Relaxed structures from a DFT study of a C vacancy near the interface of SiO2 on 4H-SiC(1-100)

They can include metastable forms and reference structures, such as a clean host or a free molecule. Learned potentials proposed many of the starting structures, and made any amorphous part.

A periodic cell (C79H4O69Si112, charge +1, net moment 1 μB), relaxed in HSE06:
264
Lattice="12.3112 0 0 0 10.0772 0 -0.1149 0.7693 25.09" pbc="T T T"
Si 7.643 5.168 0.176
Si 4.541 5.282 0.182
C 7.773 7.085 0.219
C 4.632 7.202 0.168
H 3.051 10.034 0.19
Si 10.784 5.161 0.32
Si 1.504 5.307 0.322
C 1.512 7.192 0.253
C 10.751 7.072 0.383
Si 9.655 2.721 0.736
Si 3.039 2.797 1.131
C 9.161 4.508 1.07
C 6.107 4.566 1.085
Si 3.071 7.763 1.145
Si 6.179 7.764 1.079
Si 0.048 2.67 1.159
Si 6.032 2.717 1.195
C 0.015 4.556 1.177
C 3.058 4.686 1.197
Si 9.221 7.761 1.229
Si 12.301 7.766 1.196
C 3.059 9.632 1.212
C 12.257 9.639 1.216
C 6.186 9.671 1.194
C 9.191 9.691 1.266
C 1.571 2.093 2.048
C 4.548 2.099 2.039
Si 7.651 0.133 2.149
Si 1.516 0.2 2.062
Si 4.59 0.198 2.051
Si 10.763 0.185 2.133
C 10.816 2.065 2.054
O 7.387 1.979 2.232
Si 6.107 5.218 2.892
Si 9.191 5.164 2.88
Si 12.295 5.204 2.948
C 3.061 7.138 2.929
C 6.151 7.113 2.87
Si 3.049 5.253 2.961
C 9.207 7.077 2.957
C 12.293 7.101 2.951
Si 1.517 2.707 3.826
Si 4.555 2.713 3.831
Si 10.748 2.7 3.799
C 7.646 4.547 3.767
C 1.516 4.595 3.846
C 4.588 4.598 3.817
C 10.731 4.58 3.797
Si 1.517 7.745 3.837
Si 4.601 7.745 3.803
Si 7.67 7.711 3.823
Si 10.754 7.714 3.845
C 1.507 9.633 3.833
C 4.597 9.636 3.82
Si 7.625 2.69 3.885
C 7.663 9.623 3.878
C 10.746 9.607 3.872
Si 3.045 0.179 4.718
Si 6.11 0.172 4.74
Si 9.217 0.163 4.746
Si 12.288 0.177 4.737
C 3.04 2.075 4.715
C 6.101 2.068 4.705
C 9.189 2.061 4.666
C 12.275 2.075 4.699
Si 1.505 5.222 5.622
Si 4.584 5.223 5.597
Si 7.661 5.204 5.584
Si 10.737 5.213 5.587
C 1.513 7.115 5.612
C 4.596 7.117 5.58
C 7.666 7.099 5.587
C 10.747 7.102 5.61
Si 3.036 2.7 6.485
Si 6.117 2.697 6.48
Si 9.203 2.695 6.48
Si 12.271 2.699 6.477
C 3.05 4.59 6.498
C 6.12 4.582 6.46
C 9.203 4.58 6.467
C 12.264 4.588 6.489
Si -0.031 7.732 6.508
Si 3.055 7.735 6.494
Si 6.131 7.73 6.483
Si 9.21 7.728 6.493
C -0.03 9.621 6.502
C 3.045 9.623 6.486
C 6.128 9.618 6.493
C 9.211 9.62 6.504
C 4.583 2.068 7.329
C 7.663 2.069 7.343
C 1.488 2.072 7.354
C 10.741 2.077 7.376
Si 4.584 10.25 7.367
Si 1.503 10.254 7.384
Si 7.671 10.252 7.378
Si 10.751 10.255 7.399
Si 6.12 5.217 8.236
C 6.142 7.107 8.244
Si 3.049 5.216 8.287
Si 9.207 5.218 8.258
Si 12.257 5.218 8.279
C 3.059 7.11 8.272
C 9.208 7.11 8.262
C 12.27 7.11 8.286
Si 1.48 2.69 9.126
Si 4.589 2.698 9.084
Si 7.663 2.699 9.12
C 1.483 4.58 9.143
C 7.655 4.586 9.087
Si 4.619 7.723 9.146
C 4.593 9.607 9.123
C 7.679 9.625 9.142
Si 10.746 2.705 9.177
C 4.606 4.586 9.162
C 10.723 4.596 9.2
Si 1.509 7.735 9.156
Si 7.673 7.739 9.152
Si 10.728 7.739 9.184
C 1.498 9.622 9.155
C 10.754 9.629 9.171
C 3.047 2.038 9.903
C 6.108 2.062 9.948
C 9.193 2.071 10.009
Si 3.056 10.219 10.01
Si 6.126 10.257 9.992
Si 9.216 10.266 10.045
C -0.022 2.089 10.096
Si -0.027 10.262 10.085
Si 7.645 5.227 10.837
Si 1.476 5.228 10.914
C 1.514 7.118 10.927
C 4.664 7.106 10.925
C 7.678 7.126 10.929
Si 4.645 5.213 10.977
Si 10.712 5.249 11.013
C 10.705 7.143 10.985
Si 3.031 2.693 11.602
Si 6.065 2.67 11.704
C 3.029 4.581 11.73
Si 9.207 2.679 11.784
C 6.204 4.542 11.842
C 9.115 4.557 11.771
Si 3.107 7.689 11.769
Si -0.036 7.755 11.805
Si 6.174 7.8 11.828
C 3.072 9.561 11.786
C 6.136 9.673 11.752
C 9.22 9.691 11.83
Si -0.018 2.746 11.917
C -0.052 4.641 11.918
Si 9.17 7.814 11.87
C -0.023 9.619 11.878
C 1.61 2.045 12.641
C 4.511 2.086 12.576
C 7.601 2.117 12.622
Si 4.589 10.275 12.643
C 10.732 2.082 12.702
Si 1.567 10.216 12.683
Si 7.646 10.329 12.661
Si 10.76 10.288 12.789
O 8.691 4.939 13.122
O 3.278 6.916 13.217
O 12.226 7.093 13.301
Si 2.981 5.328 13.437
Si 7.152 4.442 13.507
O 6.384 7.503 13.452
O 8.966 7.564 13.497
Si 0.072 5.5 13.61
H 10.663 2.475 13.726
O 2.118 2.523 13.919
O 7.312 2.831 13.858
H 4.63 9.825 14.047
Si 3.757 2.775 14.111
O 1.556 5.242 14.175
O 1.73 9.711 14.21
O 7.607 9.726 14.174
O 3.995 4.398 14.305
Si 7.654 8.101 14.328
O 10.823 9.836 14.362
O 6.631 5.119 14.839
O 11.386 5.083 14.804
O 4.191 2.086 15.477
O 2.793 7.745 15.741
Si 1.765 9.004 15.66
O 7.654 7.836 15.921
Si 11.189 9.425 15.892
O 0.238 8.538 15.957
Si 11.343 4.687 16.373
Si 6.109 5.165 16.366
O 11.023 3.105 16.465
O 5.077 6.413 16.453
O 9.957 8.69 16.602
O 2.293 10.106 16.735
O 11.515 0.629 16.801
Si 3.99 7.53 16.827
Si 4.205 2.842 16.909
O 5.492 3.789 16.944
O 2.963 3.857 17.102
O 0.459 4.932 17.135
O 10.138 5.462 17.098
O 4.629 9.026 17.085
O 7.435 5.273 17.232
Si 8.507 8.367 17.232
Si 11.702 2.043 17.475
O 0.939 2.431 17.721
Si 3.6 10.156 17.703
Si 1.539 3.931 17.838
O 4.196 1.572 17.917
Si 8.798 5.546 17.996
O 7.786 9.654 17.964
O 3.259 7.114 18.217
O 8.667 7.152 18.328
O 11.043 2.152 18.94
O 8.871 4.389 19.149
O 3.192 9.613 19.176
O 1.812 4.343 19.376
Si 3.329 8.038 19.545
Si 8.017 10.227 19.496
O 9.583 9.804 19.644
O 7.892 1.809 19.789
O 4.801 7.795 20.156
Si 8.559 3.276 20.31
O 11.682 8.188 20.409
Si 11.282 2.192 20.537
O 2.076 7.651 20.463
O 7.002 9.345 20.467
Si 10.662 9.412 20.773
Si 1.216 4.356 20.872
O 0.2 3.11 21.029
O 11.521 0.68 21.074
O 9.907 2.834 21.096
O 0.412 5.759 21.07
Si 0.619 7.366 21.083
Si 6.097 8.101 21.055
O 6.92 6.711 21.248
O 7.796 4.217 21.443
O 2.448 4.157 21.951
O 9.663 9.044 21.986
Si 7.79 5.685 22.157
O 9.211 6.488 22.394
O 5.486 8.386 22.524
O 0.666 7.889 22.602
Si 9.35 7.957 23.097
O 2.954 9.048 23.173
Si 2.764 4.514 23.493
Si 4.499 8.966 23.628
O 7.295 5.478 23.711
Si 1.419 8.809 23.663
O 0.731 10.297 23.693
O 4.115 5.428 23.768
O 5.04 10.524 23.772
O 7.724 1.086 23.947
O 1.485 5.422 23.926
O 7.974 8.3 23.948
O 10.482 1.056 24.011
H 10.757 5.595 23.982
O 10.623 8.192 24.083
Si 6.224 1.143 24.601
Si 12.016 1.07 24.603
O 2.913 3.275 24.579
Si 9.092 1.391 24.783
O 0.046 2.663 24.783
O 6.057 2.758 24.852

A periodic cell (C79H4O69Si112), relaxed in HSE06:
264
Lattice="12.3112 0 0 0 10.0772 0 -0.1149 0.7693 25.09" pbc="T T T"
O 8.88 2.087 0.097
Si 7.641 5.127 0.219
Si 4.535 5.197 0.192
C 7.745 7.049 0.22
C 4.582 7.115 0.154
H 3.004 9.998 0.176
Si 1.475 5.283 0.329
C 1.458 7.17 0.258
Si 10.74 5.158 0.391
C 10.717 7.059 0.397
Si 6.132 7.712 1.049
Si 6.053 2.508 1.116
Si 3 2.759 1.131
C 6.118 4.463 1.087
Si 3.037 7.725 1.133
C 6.075 9.574 1.124
Si 12.298 2.657 1.192
C 12.3 4.542 1.198
C 3.032 4.648 1.199
C 9.164 4.586 1.196
Si 9.181 7.774 1.232
Si 12.261 7.764 1.209
C 2.999 9.594 1.197
C 12.193 9.642 1.219
C 9.128 9.686 1.248
Si 9.168 2.776 1.571
Si 4.539 0.157 2.022
Si 7.503 0.215 2.046
C 4.502 2.052 2.007
Si 1.472 0.184 2.054
Si 10.696 0.196 2.139
C 1.524 2.076 2.054
C 10.794 2.078 2.136
Si 6.137 5.187 2.89
C 3.057 7.125 2.925
C 6.154 7.095 2.852
Si -0.014 5.207 2.969
Si 3.059 5.238 2.957
Si 9.201 5.267 2.955
C 9.221 7.146 2.979
C 12.29 7.107 2.965
Si 7.866 2.768 3.738
Si 1.546 2.704 3.831
Si 4.608 2.701 3.779
C 4.603 4.59 3.806
C 7.676 4.642 3.83
C 10.748 4.602 3.842
Si 1.522 7.745 3.835
Si 4.612 7.739 3.784
Si 7.665 7.758 3.807
C 1.505 9.633 3.832
C 4.598 9.629 3.806
C 7.656 9.667 3.826
Si 10.803 2.708 3.888
C 1.528 4.595 3.854
Si 10.761 7.749 3.862
C 10.744 9.63 3.882
C 6.215 2.103 4.583
Si -0.016 0.19 4.74
Si 3.058 0.182 4.701
Si 6.134 0.212 4.69
Si 9.21 0.198 4.738
C 0.022 2.086 4.744
C 3.085 2.078 4.701
C 9.276 2.084 4.772
Si 1.523 5.23 5.625
Si 4.607 5.227 5.581
Si 7.678 5.25 5.598
Si 10.757 5.237 5.616
C 1.524 7.124 5.616
C 4.611 7.124 5.572
C 7.68 7.146 5.591
C 10.76 7.125 5.626
Si 6.179 2.717 6.402
Si -0.005 2.714 6.506
Si 3.071 2.709 6.466
Si 9.241 2.719 6.516
C -0.023 4.603 6.511
C 3.072 4.6 6.495
C 6.142 4.602 6.458
C 9.223 4.61 6.494
Si -0.016 7.749 6.513
Si 3.073 7.745 6.484
Si 6.144 7.762 6.468
Si 9.22 7.758 6.497
C -0.016 9.636 6.509
C 3.06 9.634 6.48
C 9.222 9.642 6.504
C 6.141 9.652 6.467
C 4.632 2.088 7.29
C 7.686 2.091 7.345
Si 4.606 10.271 7.344
C 1.528 2.085 7.364
C 10.78 2.098 7.415
Si 1.524 10.268 7.379
Si 7.683 10.275 7.365
Si 10.764 10.277 7.399
Si 6.138 5.232 8.226
C 6.158 7.127 8.236
Si -0.034 5.234 8.29
Si 3.07 5.228 8.28
Si 9.226 5.24 8.269
C -0.024 7.126 8.295
C 3.075 7.123 8.269
C 9.224 7.132 8.271
Si 1.51 2.704 9.127
Si 4.622 2.712 9.055
Si 7.679 2.718 9.113
C 7.67 4.605 9.093
Si 4.636 7.74 9.135
Si 7.687 7.758 9.146
C 4.611 9.625 9.111
C 7.693 9.643 9.137
Si 10.773 2.722 9.194
C 1.506 4.594 9.15
C 4.626 4.601 9.158
C 10.743 4.614 9.217
Si 1.528 7.749 9.155
Si 10.743 7.757 9.187
C 1.516 9.635 9.156
C 10.77 9.645 9.176
C 3.081 2.053 9.896
C 6.127 2.077 9.946
C 9.21 2.089 10.015
Si 3.078 10.234 10.001
Si 6.143 10.273 9.983
Si 9.229 10.283 10.04
C 0.008 2.104 10.109
Si -0.008 10.277 10.084
Si 7.661 5.242 10.838
Si 1.496 5.241 10.915
C 1.531 7.131 10.931
C 4.68 7.12 10.92
C 7.692 7.142 10.929
Si 4.663 5.226 10.969
Si 10.729 5.265 11.021
C 10.722 7.158 10.993
Si 3.056 2.705 11.594
Si 6.082 2.683 11.697
C 3.05 4.592 11.732
C 6.152 9.686 11.748
Si 9.222 2.693 11.786
C 6.22 4.555 11.843
C 9.13 4.573 11.781
Si 3.126 7.701 11.766
Si -0.018 7.767 11.807
Si 6.188 7.813 11.821
C 3.09 9.574 11.784
C 9.233 9.704 11.829
Si 0.004 2.757 11.92
C -0.033 4.654 11.926
Si 9.184 7.829 11.867
C -0.006 9.631 11.88
C 1.633 2.057 12.639
C 4.531 2.098 12.576
C 7.616 2.129 12.624
Si 4.607 10.286 12.638
C 10.75 2.093 12.706
Si 1.584 10.228 12.68
Si 7.66 10.34 12.659
Si 10.773 10.298 12.784
O 8.701 4.949 13.133
O 3.299 6.925 13.216
O 12.247 7.105 13.306
Si 3.001 5.337 13.435
O 6.394 7.513 13.449
Si 7.16 4.451 13.507
O 8.977 7.576 13.497
Si 0.093 5.511 13.612
H 10.681 2.483 13.73
O 2.138 2.531 13.919
O 7.322 2.84 13.861
H 4.647 9.836 14.043
Si 3.776 2.782 14.108
O 1.577 5.253 14.18
O 1.739 9.725 14.212
O 7.617 9.736 14.173
O 4.01 4.405 14.312
Si 7.663 8.11 14.323
O 10.823 9.835 14.357
O 6.631 5.121 14.842
O 11.404 5.097 14.81
O 4.201 2.085 15.475
O 2.794 7.744 15.729
Si 1.765 9.004 15.654
O 7.659 7.835 15.916
O 0.239 8.532 15.946
Si 11.188 9.418 15.884
O 11.035 3.096 16.448
Si 11.349 4.681 16.371
Si 6.106 5.159 16.366
O 5.069 6.404 16.459
O 9.957 8.689 16.605
O 2.29 10.093 16.745
O 11.523 0.621 16.788
Si 3.979 7.522 16.824
Si 4.205 2.832 16.91
O 5.49 3.783 16.95
O 2.96 3.842 17.102
O 0.46 4.924 17.143
O 10.136 5.436 17.104
O 4.625 9.014 17.088
O 7.43 5.267 17.231
Si 8.507 8.354 17.236
Si 11.701 2.033 17.467
O 0.936 2.421 17.725
Si 3.597 10.141 17.712
Si 1.54 3.919 17.843
O 4.193 1.559 17.916
Si 8.794 5.524 18.002
O 7.77 9.626 17.976
O 3.226 7.108 18.203
O 8.674 7.134 18.325
O 11.026 2.131 18.922
O 8.852 4.357 19.146
O 3.198 9.593 19.185
O 1.816 4.328 19.379
Si 3.323 8.012 19.545
Si 7.992 10.191 19.516
O 9.562 9.779 19.653
O 7.867 1.776 19.798
O 4.809 7.742 20.113
Si 8.539 3.245 20.316
O 11.679 8.169 20.365
Si 11.267 2.164 20.522
O 2.072 7.632 20.471
O 6.981 9.298 20.482
Si 10.655 9.38 20.767
Si 1.199 4.338 20.87
O 0.182 3.091 21.002
O 0.397 5.743 21.05
O 11.515 0.652 21.052
O 9.894 2.798 21.083
Si 0.602 7.352 21.073
Si 6.082 8.035 21.058
O 6.93 6.661 21.249
O 7.787 4.181 21.448
O 2.414 4.129 21.955
O 9.675 8.996 21.985
Si 7.802 5.646 22.18
O 9.23 6.447 22.369
O 5.414 8.255 22.508
O 0.594 7.885 22.586
Si 9.355 7.907 23.099
O 2.88 8.964 23.158
Si 2.724 4.478 23.504
Si 4.428 8.857 23.609
O 7.339 5.449 23.736
Si 1.346 8.788 23.671
O 0.658 10.284 23.707
O 4.947 10.411 23.686
O 4.1 5.344 23.773
O 7.616 0.929 23.899
O 1.463 5.422 23.919
O 7.972 8.224 23.937
O 10.395 1.053 23.99
H 10.661 5.512 24.068
O 10.62 8.156 24.089
Si 6.106 1.059 24.528
Si 11.922 1.067 24.605
O 2.808 3.234 24.58
Si 8.97 1.29 24.736
O 5.804 2.656 24.687
O -0.091 2.674 24.801

A periodic cell (C79H4O69Si112, net moment 2 μB), relaxed in HSE06:
264
Lattice="12.3112 0 0 0 10.0772 0 -0.1149 0.7693 25.09" pbc="T T T"
O 8.88 2.017 0.064
Si 7.616 5.17 0.206
Si 4.492 5.32 0.17
C 7.76 7.076 0.217
C 4.591 7.225 0.161
H 3.03 10.037 0.193
Si 1.456 5.302 0.328
C 1.478 7.193 0.255
Si 10.722 5.118 0.382
C 10.738 7.015 0.39
C 6.032 4.633 1.038
Si 2.997 2.798 1.12
Si 6.003 2.769 1.11
Si 3.046 7.774 1.144
Si 6.164 7.777 1.069
Si 12.28 2.653 1.189
C 9.124 4.55 1.18
C 12.285 4.534 1.196
C 3.016 4.691 1.188
Si 9.217 7.724 1.234
Si 12.271 7.755 1.206
C 3.036 9.638 1.215
C 9.203 9.601 1.24
C 12.223 9.637 1.218
C 6.168 9.676 1.194
Si 9.103 2.721 1.522
Si 4.586 0.211 2.039
C 1.519 2.089 2.044
C 4.514 2.108 1.997
Si 1.493 0.197 2.058
Si 10.725 0.174 2.139
C 10.756 2.061 2.12
Si 7.688 0.096 2.167
Si 6.113 5.22 2.877
Si 9.186 5.222 2.947
C 3.059 7.138 2.927
C 6.156 7.117 2.863
Si 12.285 5.196 2.966
Si 3.047 5.252 2.954
C 9.223 7.101 2.983
C 12.293 7.096 2.961
Si 7.778 2.691 3.673
Si 1.532 2.703 3.826
Si 4.595 2.708 3.781
C 1.52 4.592 3.85
C 4.592 4.598 3.801
C 7.648 4.594 3.796
C 10.736 4.578 3.835
Si 1.521 7.743 3.836
Si 4.611 7.75 3.788
Si 7.674 7.702 3.84
C 1.509 9.631 3.832
C 4.603 9.638 3.811
Si 10.774 2.687 3.872
Si 10.761 7.723 3.861
C 7.683 9.571 3.908
C 10.751 9.606 3.884
C 6.185 2.067 4.584
Si -0.015 0.177 4.74
Si 3.059 0.18 4.704
Si 6.14 0.176 4.704
C 0.004 2.073 4.731
C 3.071 2.076 4.695
C 9.234 2.055 4.731
Si 9.222 0.165 4.76
Si 1.516 5.219 5.622
Si 4.599 5.218 5.579
Si 7.668 5.199 5.585
Si 10.748 5.212 5.608
C 1.522 7.113 5.615
C 4.608 7.115 5.573
C 7.679 7.088 5.609
C 10.759 7.101 5.626
Si 6.167 2.689 6.401
Si -0.015 2.697 6.495
Si 3.062 2.697 6.463
Si 9.224 2.69 6.49
C -0.03 4.586 6.504
C 3.065 4.588 6.492
C 6.13 4.573 6.452
C 9.215 4.578 6.483
Si -0.019 7.732 6.512
Si 3.07 7.733 6.484
Si 6.145 7.733 6.473
Si 9.218 7.726 6.501
C -0.017 9.619 6.508
C 3.058 9.622 6.479
C 6.142 9.624 6.478
C 9.228 9.613 6.52
C 4.622 2.067 7.289
C 7.678 2.066 7.339
Si 4.603 10.25 7.346
C 1.519 2.07 7.357
C 10.767 2.076 7.398
Si 1.521 10.253 7.378
Si 7.683 10.251 7.369
Si 10.765 10.254 7.403
Si 6.133 5.209 8.221
C 6.154 7.104 8.239
Si 3.065 5.213 8.277
Si 9.219 5.214 8.26
Si 12.272 5.216 8.284
C -0.027 7.108 8.294
C 3.072 7.107 8.268
C 9.222 7.106 8.273
Si 1.503 2.688 9.121
Si 4.615 2.694 9.052
Si 7.674 2.696 9.106
C 1.501 4.578 9.146
C 7.665 4.583 9.087
Si 4.633 7.722 9.136
Si 7.684 7.736 9.147
C 4.608 9.606 9.113
C 7.691 9.622 9.139
Si 10.765 2.702 9.182
C 4.62 4.582 9.155
C 10.737 4.594 9.209
Si 1.525 7.733 9.153
Si 10.741 7.737 9.187
C 1.514 9.619 9.155
C 10.769 9.626 9.179
C 3.074 2.036 9.892
C 6.122 2.059 9.941
C 9.205 2.069 10.008
Si 3.074 10.217 10
Si 6.14 10.254 9.982
Si 9.227 10.264 10.04
C 0 2.087 10.101
Si -0.011 10.26 10.083
Si 7.657 5.224 10.832
Si 1.492 5.225 10.91
C 1.528 7.116 10.928
C 4.676 7.104 10.921
C 7.689 7.123 10.93
Si 4.659 5.209 10.966
Si 10.725 5.247 11.014
C 10.719 7.14 10.992
Si 3.051 2.689 11.59
Si 6.079 2.667 11.692
C 3.045 4.577 11.728
C 6.148 9.671 11.748
Si 9.218 2.677 11.778
C 6.216 4.539 11.838
C 9.127 4.556 11.773
Si 3.121 7.686 11.765
Si -0.021 7.752 11.805
Si 6.185 7.797 11.822
C 3.087 9.559 11.783
C 9.231 9.688 11.829
Si -0.001 2.743 11.912
C -0.037 4.639 11.919
Si 9.181 7.811 11.868
C -0.008 9.616 11.88
C 1.628 2.042 12.634
C 4.527 2.084 12.572
C 7.613 2.115 12.619
Si 4.603 10.272 12.636
C 10.746 2.08 12.699
Si 1.582 10.214 12.678
Si 7.658 10.327 12.655
Si 10.771 10.286 12.783
O 8.699 4.936 13.124
O 3.291 6.913 13.217
O 12.246 7.091 13.304
Si 2.995 5.324 13.431
Si 7.159 4.438 13.5
O 6.392 7.503 13.451
O 8.974 7.564 13.499
Si 0.089 5.497 13.606
H 10.675 2.472 13.722
O 2.134 2.518 13.914
O 7.321 2.827 13.856
H 4.643 9.825 14.042
Si 3.773 2.771 14.103
O 1.571 5.237 14.176
O 1.74 9.713 14.21
O 7.615 9.728 14.171
O 4.007 4.395 14.305
Si 7.661 8.102 14.324
O 10.826 9.833 14.359
O 6.632 5.112 14.834
O 11.397 5.085 14.801
O 4.2 2.084 15.474
O 2.793 7.743 15.743
Si 1.768 9.005 15.657
O 7.658 7.839 15.919
Si 11.19 9.424 15.888
O 0.241 8.539 15.956
Si 11.345 4.688 16.367
Si 6.11 5.163 16.358
O 5.078 6.412 16.447
O 11.023 3.105 16.457
O 9.958 8.694 16.605
O 2.296 10.103 16.738
O 11.517 0.63 16.792
Si 3.991 7.529 16.826
Si 4.206 2.84 16.905
O 5.49 3.791 16.945
O 2.96 3.849 17.099
O 0.46 4.931 17.131
O 10.139 5.458 17.095
O 4.632 9.025 17.081
O 7.436 5.274 17.222
Si 8.507 8.367 17.234
Si 11.697 2.043 17.472
O 0.933 2.431 17.721
Si 3.603 10.152 17.704
Si 1.537 3.929 17.837
O 4.198 1.57 17.914
Si 8.797 5.541 17.994
O 7.781 9.648 17.97
O 3.264 7.114 18.218
O 8.669 7.148 18.324
O 11.028 2.147 18.93
O 8.862 4.38 19.14
O 3.2 9.608 19.177
O 1.808 4.346 19.371
Si 8.001 10.222 19.507
Si 3.332 8.032 19.552
O 9.567 9.806 19.657
O 7.872 1.806 19.786
O 4.803 7.782 20.159
Si 8.538 3.274 20.311
O 11.686 8.201 20.37
Si 11.265 2.192 20.53
O 2.072 7.649 20.459
O 6.988 9.338 20.473
Si 10.659 9.408 20.773
Si 1.195 4.367 20.864
O 0.179 3.12 21.007
O 0.389 5.771 21.041
O 11.513 0.682 21.065
O 9.889 2.828 21.086
Si 0.607 7.377 21.071
Si 6.085 8.099 21.083
O 6.91 6.713 21.284
O 7.773 4.217 21.431
O 2.413 4.174 21.947
O 9.685 9.01 21.99
Si 7.791 5.674 22.176
O 9.228 6.458 22.36
O 5.448 8.405 22.53
O 0.626 7.905 22.584
Si 9.368 7.913 23.096
O 2.9 9.036 23.156
Si 2.713 4.533 23.496
Si 4.442 8.976 23.634
O 7.327 5.471 23.73
Si 1.37 8.817 23.668
O 0.676 10.306 23.699
O 4.057 5.453 23.756
O 4.942 10.531 23.785
O 7.622 0.903 23.906
O 1.426 5.433 23.92
O 7.995 8.247 23.938
O 10.414 1.013 23.981
H 10.644 5.466 24.061
O 10.638 8.129 24.085
Si 6.154 1.144 24.595
Si 11.935 1.065 24.606
O 2.837 3.285 24.565
Si 8.992 1.222 24.732
O -0.1 2.674 24.798
O 5.92 2.752 24.754
